## TaNbO5 in P2/m, No. 10
PBEsol results
remark: doubtful
orientationally averaged effective hole mass (harmonic average): 2.098 m_0

## hexagonal-diamond germanium in P6_3/mmc, No. 194, under 1.5 GPa
LDA results
D_calc: 5.518 g cm⁻³
mean nearest-neighbour distance: 2.418 angstrom
minimum Ge–neighbor distance d_min: 2.418 angstrom
observed: Ge (diamond, Fd-3m) at ambient pressure: density = 5.36 g/cm³ (293 K)

## GeSi3O8 in C2, No. 5, -1.5% (001) biaxial strain
PBE results
calculated VBM–CBM gap: 4.70 eV

## boron nitride (BN), isolated sheet
LDA results
electron affinity χ: 1.71 eV